Calculated properties

Task: estimate the rev-vdW-DF2 result for atomic Cl adsorbed on Ni-terminated δ-Ni2Si(100) (axes b < a < c) precovered with 9.6 O per nm² (1.05 nm² cell) (remark: the surface itself rearranges; the layer rearranges into a lower form than its reference; may include a further rebuilding of the surface).
Answer: shortest bond from adsorbate Cl to surface Ni 2.15 Å